Calculations on a crystal of Cu2O grown at anion share 1 and a temperature of 700 °C, with potassium doping of 10^18 per cm³ with VASP (PBEsol with hybrid band edges) yield an acceptor level above the valence band maximum of 0.145 eV.